Calculated properties

DFT-r2SCAN run on orthorhombic W2C (Pnnm), (010) slab, W-terminated, with C beneath finished: tensile surface stress averaged over directions = 2.3 N/m
DFT-r2SCAN run on MnNi5 (Cmmm), (131) surface, ending in MnNi5 over MnNi5 finished: tensile surface stress averaged over directions = 1.7 N/m
DFT-r2SCAN run on rhombohedral Ti3Ni4 (R-3), (14-50) slab, TiNi-terminated, with TiNi2 beneath finished: tensile surface stress averaged over directions = 3.0 N/m
DFT-r2SCAN run on orthorhombic Ti3VN4 (Cmmm), (201) slab, Ti3VN4-terminated, with Ti3VN4 beneath finished: tensile surface stress averaged over directions = 4.4 N/m
DFT-r2SCAN run on monoclinic MnIn2Zr2S6 (C2/m), (10-1) slab, terminated by 3 S, with MnIn2Zr2 beneath finished: tensile surface stress averaged over directions = 0.5 N/m
DFT-r2SCAN run on Magnéli phase V4O7, (001) slab, O-terminated, with V beneath finished: tensile surface stress averaged over directions = -2.2 N/m
DFT-r2SCAN run on LaPt2Ge2 (P21/c), (10-1) surface, ending in half a plane of Pt over Pt, LaGe, Ge, Ge, LaGe, Pt, 2 Pt and Pt finished: tensile surface stress averaged over directions = 0.7 N/m
DFT-r2SCAN run on HoRuSi (Pnma), (100) surface, ending in Ho over Ru finished: tensile surface stress averaged over directions = 2.4 N/m
DFT-r2SCAN run on Co9Si4B2 (I-42m), (110) surface, ending in half a plane of CoSi2 over 2 Co finished: tensile surface stress averaged over directions = 1.5 N/m
DFT-r2SCAN run on orthorhombic ScTi4N5 (Immm), (011) slab, terminated by a half layer of Sc, with N beneath finished: tensile surface stress averaged over directions = 2.4 N/m
DFT-r2SCAN run on tetragonal La2Cu2In (P4/mbm), (201) slab, Cu-terminated, with La beneath finished: tensile surface stress averaged over directions = 1.0 N/m
DFT-r2SCAN run on monoclinic Ho2Al3Si2 (C2/m), (11-2) slab, Si-terminated, with Ho2Al3 beneath finished: tensile surface stress averaged over directions = 0.9 N/m
DFT-r2SCAN run on CrB-type YGe (Cmcm), (010) surface, ending in Y over Ge finished: tensile surface stress averaged over directions = 1.0 N/m
DFT-r2SCAN run on tetragonal Sr2MgZn4Sn3 (P-4m2), (112) slab, ZnSn-terminated, with Sr2MgZn2Sn beneath finished: tensile surface stress averaged over directions = 0.7 N/m
DFT-r2SCAN run on β1-Cu3Al, (100) slab, terminated by a half layer of Cu, with CuAl beneath finished: tensile surface stress averaged over directions = 0.7 N/m
DFT-r2SCAN run on γ′-Fe3NiN, (111) slab, terminated by a half layer of N, with Fe3Ni beneath finished: tensile surface stress averaged over directions = 2.2 N/m
DFT-r2SCAN run on orthorhombic Ba3Al2Sn2 (Immm), (001) slab, Ba-terminated, with Sn beneath finished: tensile surface stress averaged over directions = 0.7 N/m
r²SCAN+rVV10 run on ZnTe, (110) slab, ZnTe-terminated, with ZnTe beneath finished: tensile surface stress averaged over directions = 0.3 N/m
DFT-r2SCAN run on monoclinic NaSr2OsO6 (P2_1/c), (10-1) slab, O-terminated, with O and O beneath finished: tensile surface stress averaged over directions = 0.0 N/m
DFT-r2SCAN run on orthorhombic Ta2C (Pnnm), (010) slab, Ta-terminated, with C beneath finished: tensile surface stress averaged over directions = 1.7 N/m
DFT-r2SCAN run on cubic SrNbO3, (100) slab, terminated by a half layer of SrO, with NbO2 beneath finished: tensile surface stress averaged over directions = 0.9 N/m
r²SCAN+rVV10 run on Sc2SbTe (P63/mmc), (10-10) surface, ending in Te (out of Sc2Te) over 2 Sc (out of Sc2Te) and 2 Sb finished: tensile surface stress averaged over directions = 0.6 N/m
DFT-r2SCAN run on Nd2Ta2O7Cl2 (C2/m), (100) surface, ending in Cl (out of OCl) over Nd, O (out of OCl) and O (remark: 4f levels left out) finished: tensile surface stress averaged over directions = 1.0 N/m
DFT-r2SCAN run on cubic CdPd3O4 (Pm-3n), (100) slab, terminated by a half layer of CdPd2, with PdO4 beneath finished: tensile surface stress averaged over directions = 1.0 N/m
DFT-r2SCAN run on orthorhombic Cu2O (Imma), (101) slab, terminated by a half layer of Cu, with Cu3O2 beneath finished: tensile surface stress averaged over directions = 1.1 N/m
DFT-r2SCAN run on tetragonal GdCu2Sn2 (P4/nmm), (100) slab, GdCu2Sn2-terminated, with GdCu2Sn2 beneath finished: tensile surface stress averaged over directions = 2.1 N/m
r²SCAN+rVV10 run on rhombohedral GeSbTe3 (R-3), (10-14) slab, Te-terminated, with Te, Sb and Ge beneath finished: tensile surface stress averaged over directions = 0.3 N/m
DFT-r2SCAN run on Chevrel-phase BaMo6S8, (01-12) slab, terminated by a half layer of S, with Mo beneath finished: tensile surface stress averaged over directions = 0.6 N/m
DFT-r2SCAN run on orthorhombic Cu2ZnSiTe2Se2 (Fmm2), (010) slab, terminated by a half layer of Cu2Te2, with ZnSiSe2 beneath finished: tensile surface stress averaged over directions = 0.5 N/m
DFT-r2SCAN run on cubic LiBa2OsO6 (Fm-3m), (111) slab, terminated by a half layer of Li, with BaO3 beneath finished: tensile surface stress averaged over directions = 0.3 N/m
DFT-r2SCAN run on tetragonal Cu3Si (I4/mmm), (112) slab, Cu3Si-terminated, with Cu3Si beneath finished: tensile surface stress averaged over directions = 3.7 N/m
DFT-r2SCAN run on monoclinic MgBe2S3 (Cc), (010) slab, MgBeS-terminated, with S beneath finished: tensile surface stress averaged over directions = 0.2 N/m